Computed values

r²SCAN run on amorphous InGaZnO4 quenched at 3 K/ps, Ga atom (bonded to 4 O; 3.63 Å from the defect) at an O vacancy (charge 0; the missing O was bonded to 1 In and 2 Ga; nearest metals Ga at 1.7 Å, In at 1.9 Å, Ga at 2.4 Å, In at 3.3 Å and Ga at 3.4 Å) (remark: not checked against measurements; a learned potential made the glass; with the core hole its sign may differ) finished: Ga 1s binding energy shift in the initial-state approximation, relative to the Ga mean in the pristine film = 0.20 eV, Ga 1s BE shift (initial state only, same atom, defective minus pristine) = -0.21 eV